r²SCAN predicts that Li4Rh2TlIn [P-4m2, no. 115] has a reflectance (450 nm) of 53 %, a reflectance (550 nm) of 63 %, a reflectance (633 nm) of 67 % and a reflectance (650 nm) of 68 %.